{"formula": "(101) surface of α-cristobalite SiO2 with 4.9 Si–H bonds per nm²", "case": "reaction Si-H* + MoCl5 → Si-MoCl4* + HCl, 1.63 nm² periodic slab model", "xc": "r²SCAN+rVV10", "length of the new Mo-Si bond in the product [Å]": 2.47}
{"formula": "Si(100)-(2×1), with one H on each dimer atom", "case": "reaction Si-H* + MoOCl4 → Si-MoOCl3* + HCl (ligand exchange on a hydrogen-ended surface), 1.18 nm² cell", "xc": "r²SCAN+rVV10", "length of the new Mo-Si bond in the product [Å]": 2.54}